DFT results

Ti2GaSi3 in Amm2 was studied in DFT (r2SCAN), where its states at the Fermi level equals 0.32 per eV per atom. Rb2PrCl5 in Pnma was studied in r2SCAN+rVV10, where its shear modulus equals 12.0 GPa, its Young's modulus equals 30.4 GPa, its Poisson ratio equals 0.27, its density equals 3.46 g/cm³, its hydrostatic bulk modulus equals 20.9 GPa and its universal anisotropy index equals 0.72. Within r2SCAN+U+rVV10, Mo3SeBr7 in P3m1 is found to have a hole mass (in the ab plane) of 5.1 m_e and a hole mass (along c) of 6.4 m_e. YCuOS in P21 was studied in DFT (r2SCAN), where its volume equals 20.4 Å³ per atom. ReSbOF9 in P21/c was studied in r2SCAN+rVV10, where its sizes of spin moments (with spin-orbit coupling, Re) equals 0.33 μB. SrPtGe in P-6m2 was studied in DFT (r2SCAN), where its volume equals 24.1 Å³ per atom. Y4Mg3Ru in P4/mmm was studied in DFT (r2SCAN), where its reflectance (450 nm) equals 49 %, its reflectance (550 nm) equals 50 %, its reflectance (633 nm) equals 51 % and its reflectance (650 nm) equals 51 %. Within DFT (r2SCAN), NaBaZrF7 in Pnma is found to have a mean electron effective mass of 16.00 electron masses. Within DFT (r2SCAN), Ca2Ir2GaAl3 in Cm is found to have an electrons per atom (filled shells, Ir 5d) of 8.4, a band centre from the Fermi level (filled shells, Ir 5d) of -2.83 eV, an electrons per atom (filled shells, Ga 4s) of 1.2, a band centre from the Fermi level (filled shells, Ga 4s) of -6.62 eV, an electrons per atom (filled shells, Ga 4p) of 2.4 and a band centre from the Fermi level (filled shells, Ga 4p) of -2.98 eV. Within r2SCAN+rVV10 shifted to the HSE06 gap, KCaPuCl6 in P-31c is found to have a refractive index at 589 nm (across c) of 1.63 and a refractive index at 589 nm (along c) of 1.60. Within r2SCAN+U, AcFeTcO6 in P312 is found to have a distance to the next valence band of its spin of 0.92 eV. Within r2SCAN+rVV10, AgClO4·H2O in Pbca is found to have a hole density of states mass of 8.3 m_e, an effective density of valence states at 300 K of 6e+20 per cm³ and a distance to the next valence band of 0.00 eV. URhIn in P-62m was studied in DFT (r2SCAN), where its electrons per atom (filled shells, In 5s) equals 1.0, its band centre from the Fermi level (filled shells, In 5s) equals -5.91 eV, its electrons per atom (filled shells, In 5p) equals 1.9 and its band centre from the Fermi level (filled shells, In 5p) equals -2.56 eV. Within DFT (r2SCAN), FeTa3S6 in P6322 is found to have a log moment slope with log volume of 0.15 and a hydrostatic bulk modulus of 82.9 GPa. Within r2SCAN+rVV10, Fr2LiGdBr6 in Fm-3m is found to have a mean spins with what they induce (Gd) of 7 μB. Within DFT (r2SCAN), PrP3O9 in C2221 is found to have a mean Bader basin volume (Pr) of 16.9 Å³, a mean Bader basin volume (P) of 2.9 Å³ and a mean Bader basin volume (O) of 16.5 Å³. Within r2SCAN+rVV10, Cs2FeSe2 in Ibam is found to have a volume of 34.5 Å³ per atom. MgRh2Ir in Cmmm was studied in DFT (r2SCAN), where its permittivity at 633 nm (ε1) equals -22 and its permittivity at 633 nm (ε2) equals 23. MgIrF6 in R-3 was studied in DFT (r2SCAN), where its bulk over shear modulus equals 1.12, its longitudinal sound speed equals 3.58 km/s, its transverse sound speed equals 2.28 km/s, its mean sound speed equals 2.51 km/s, its Debye temperature equals 322 K and its minimum lattice thermal conductivity equals 0.84 W/(m K). Within r2SCAN+rVV10, TlBaPb2Cl8 in Pmmm is found to have an energy above hull of 89 meV/atom, a cohesive energy of 3.44 eV/atom, a density of 4.99 g/cm³ and a formation energy with spin-orbit coupling of -1.595 eV/atom. BaRh2F12 in P-1 was studied in r2SCAN+rVV10, where its volume equals 13.3 Å³ per atom. Hf2Cr4Ge3C3 in C2/c was studied in DFT (r2SCAN), where its mean Bader basin volume (Hf) equals 12.4 Å³, its mean Bader basin volume (Cr) equals 9.5 Å³, its mean Bader basin volume (Ge) equals 18.9 Å³ and its mean Bader basin volume (C) equals 11.2 Å³. Within DFT (r2SCAN), ZrRu2Zn in P4/mmm is found to have a resistivity times mean free path along worst axis of 9.10 ×10⁻¹⁶ Ω m² and a spin polarisation of current of 9 %. olivine-type Yb2ZnS4 was studied in hybrid DFT (HSE06), where its calculated least direct gap equals 1.83 eV. As measured, it has a band gap of 2.5 eV (olivine type). Within r2SCAN+rVV10, Fr2KAs in P63/mmc is found to have a nearest neighbours (K–As) of 3.41 Å and a nearest neighbours (Fr–Fr) of 3.92 Å. YRh5As2 in Immm was studied in DFT (r2SCAN), where its shear modulus equals 74.5 GPa, its Young's modulus equals 197 GPa, its Poisson ratio equals 0.32, its density equals 9.67 g/cm³, its hydrostatic bulk modulus equals 183 GPa and its universal anisotropy index equals 0.59. Within DFT (r2SCAN), ZnInGaO4 in R3m is found to have an elastic constant (C11) of 267 GPa, an elastic constant (C12) of 148 GPa, an elastic constant (C13) of 131 GPa, an elastic constant (C33) of 273 GPa, an elastic constant (C44) of 64.6 GPa and an elastic constant (C14) of -8.7 GPa. Pt3Cd2Ga in R-3m was studied in DFT (r2SCAN), where its states at the Fermi level equals 0.23 per eV per atom. K2HgF6 in P-3m1 was studied in DFT (r2SCAN), where its hole mass (in the ab plane) equals 3.4 m_e. Within r2SCAN+rVV10 shifted to the HSE06 gap, C8H5NOS2 in Pna21 is found to have a refractive index at long wavelengths of 1.98, an electronic permittivity of 3.90, a refractive index at 589 nm of 2.07, a birefringence at long wavelengths of 0.147, a birefringence at 589 nm of 0.137 and a Abbe number of 12. Nd2MgSnO6 in P21/c was studied in DFT (r2SCAN), where its bulk over shear modulus equals 1.97, its longitudinal sound speed equals 6.16 km/s, its transverse sound speed equals 3.39 km/s, its mean sound speed equals 3.78 km/s, its Debye temperature equals 483 K and its minimum lattice thermal conductivity equals 1.3 W/(m K). Within DFT (r2SCAN), Ca3Ag8Au in R3m is found to have a formation energy of -0.24 eV per atom.